{"formula": "Ca3Ni4In4", "case": "(001)-oriented slab, slab thickness of about 8 Å, indexed in the ordered cell, In atoms nearest the surface replaced with Ga", "xc": "HISS", "remark": "doubtful", "work function [eV]": 4.01}
{"formula": "BaPdP", "sg": "I41md, tetragonal", "case": "(100) surface, thickness t = 4.4 Å", "xc": "DFT-HSE06", "remark": "doubtful", "density of states within about 0.2 eV of the Fermi level [states/eV per atom]": 0.411}
{"formula": "BaCu2Si", "sg": "R-3m, rhombohedral", "case": "neutral V_Cu defect, 32-atom supercell, referenced to the pure elements", "xc": "PET-OMAD-S (machine-learned potential)", "formation energy [eV]": 0.58}
{"formula": "Co3NiO8", "sg": "R-3m, rhombohedral", "case": "neutral V_O defect (next to 2 Co and 1 Ni), 24-atom supercell", "xc": "HSE12", "net spin moment of the cell [μB]": 6, "largest spin moment on one atom [μB]": 1.146}
{"formula": "MgLa2Y", "sg": "I-4m2, tetragonal", "case": "(100) surface, thickness t = 12.3 Å", "xc": "HISS", "remark": "doubtful: it includes the strain energy of another functional's geometry", "surface energy [J/m²]": 0.76}
{"formula": "Pt7ZnSi2", "sg": "I4/mmm, tetragonal", "case": "(100) surface, thickness t = 7.9 Å", "xc": "DFT-PBEsol", "surface energy [J/m²]": 1.98}
{"formula": "Zr4NbGa3", "sg": "I4/mcm, tetragonal", "xc": "DFT-r2SCAN", "density of states within about 0.4 eV of the Fermi level [states/eV per atom]": 0.915, "shear modulus (Hill average) [GPa]": 52.18, "Young's modulus (Hill average) [GPa]": 137.3, "elastic constant C11 [GPa]": 224.8, "elastic constant C12 [GPa]": 88.08, "elastic constant C13 [GPa]": 77.28}
{"formula": "Rb2PtH6", "sg": "Fm-3m", "case": "(110) surface, 8.9 Å film", "xc": "rVV10", "computed band gap [eV]": 3.85}
{"formula": "Mn2NiAl3", "sg": "P4/mmm, tetragonal", "case": "(101) surface, thickness t = 8.0 Å", "xc": "DFT-r2SCAN", "work function [eV]": 4.11}
{"formula": "D03-ordered Fe3Al", "case": "Ag_Al defect, with 25% silver", "xc": "PBEsol+DMFT", "largest lasting moment of a d shell in the paramagnet [μB]": 2.267, "largest instantaneous moment of a d shell [μB]": 2.579}
{"formula": "Ga2Al3Sb2P3", "sg": "Cm, monoclinic", "xc": "DFT-PBEsol", "mean electron effective mass [electron masses]": 0.37}
{"formula": "Rb2CoF6", "sg": "Fm-3m, cubic", "xc": "DFT-HSE06", "remark": "doubtful: the run may have ended in a false, metastable or unconverged electronic or spin state", "largest spin moment on one atom [μB]": 1.003}
{"formula": "Fe4CoGa2", "sg": "R-3m", "xc": "DFT-PBEsol", "formation energy [eV per atom]": -0.15}
{"formula": "In2SnTeO8", "sg": "Cmmm", "case": "(100) surface, 10.0 Å film", "xc": "DFT-r2SCAN", "work function [eV]": 7.35}
{"formula": "Sc2IrNi3", "sg": "R-3m, rhombohedral", "xc": "AM05", "density of states within about 0.4 eV of the Fermi level [states/eV per atom]": 0.903}
{"formula": "NiAg5Cu6Sn4", "sg": "Pm, monoclinic", "case": "neutral V_Ag defect (site 4 of 5), 32-atom supercell, referenced to the pure elements", "xc": "PET-OMat-S (machine-learned potential)", "formation energy [eV]": 0.23}
{"formula": "AgAsO3", "sg": "C2/m, monoclinic", "case": "(110) surface, thickness t = 4.1 Å", "xc": "DFT-PBEsol", "electron affinity [eV]": 4.70}
{"formula": "MgZnGe2P4", "sg": "I-4", "xc": "DFT-r2SCAN", "elastic constant C44 [GPa]": 57.30, "highest zone-centre vibration of the computed cell [cm⁻¹]": 407.2, "Poisson's ratio (Hill average)": 0.266, "longitudinal speed of sound in a polycrystal [km/s]": 6.181, "transverse speed of sound in a polycrystal [km/s]": 3.487, "elastic Debye temperature [K]": 418.6}
{"formula": "MnFe2Ge", "sg": "F-43m", "case": "(110) surface, 6.0 Å film", "xc": "DFT (LDA)", "remark": "doubtful: it includes the strain energy of another functional's geometry", "surface energy [J/m²]": 2.60}
{"formula": "Ca2PdAu", "sg": "P4/mmm", "xc": "DFT-HSE06", "density of states within about 0.4 eV of the Fermi level [states/eV per atom]": 0.379}
{"formula": "In4N3P", "sg": "Pm, monoclinic", "case": "neutral P_i defect, 32-atom supercell", "xc": "HSE12s", "remark": "doubtful", "computed widest gap near the Fermi level [eV]": 0.557}
{"formula": "WMo2Se3Te3", "case": "freestanding sheet", "xc": "mTASK", "computed widest gap near the Fermi level [eV]": 1.498, "computed gap between filled and empty levels [eV]": 1.498}
{"formula": "Ag2GeO3", "sg": "Cmc21", "case": "(100) surface, 9.7 Å film", "xc": "DFT-PBEsol", "electron affinity [eV]": 5.07}
{"formula": "TaNb3O10", "sg": "P1, triclinic", "case": "F_O defect (site 2 of 10), site fraction 1/20", "xc": "DFT-PBEsol", "remark": "doubtful: it relaxed to a cell whose proportions differ from the given one's by over 8%", "computed widest gap near the Fermi level [eV]": 1.853, "computed gap between filled and empty levels [eV]": 0.000}
{"formula": "CsIF6", "sg": "R-3, rhombohedral", "case": "(11-20) surface, thickness t = 4.1 Å", "xc": "DFT-PBEsol", "ionization potential [eV]": 7.41}
{"formula": "NiSn2", "sg": "Fm-3m, cubic", "case": "neutral V_Ni defect, supercell of 24 atoms, under nickel-rich conditions", "xc": "DFT-r2SCAN", "formation energy [eV]": 0.93}
{"formula": "YHf2Ni9", "sg": "C2/m, monoclinic", "case": "neutral V_Ni defect (site 2 of 3), 36-atom supercell", "xc": "DFT-HSE06", "density of states within about 0.4 eV of the Fermi level [states/eV per atom]": 0.548}
{"formula": "CrB4", "sg": "Immm", "xc": "DFT-r2SCAN", "computed band gap [eV]": 0.00}
{"formula": "LaAl", "sg": "Cmcm, orthorhombic", "case": "Cd_Al defect (4-fold site), with 12.5% cadmium", "xc": "DFT-HSE06", "density of states within about 0.4 eV of the Fermi level [states/eV per atom]": 0.477}
{"formula": "SiO2", "sg": "Ibam, orthorhombic", "xc": "DFT-r2SCAN", "lattice constant a [Å]": 4.838, "lattice constant b [Å]": 10.76, "lattice constant c [Å]": 8.932}
{"formula": "RuRhCo", "sg": "P3m1, trigonal", "case": "Zn_Rh defect, site fraction 1/9", "xc": "DFT-HSE06", "remark": "doubtful: it includes the strain energy of another functional's geometry", "substitution energy [eV]": -0.49}
{"formula": "Ag2BrCl3", "sg": "Pm", "xc": "rVV10", "formation energy [eV per atom]": -0.52}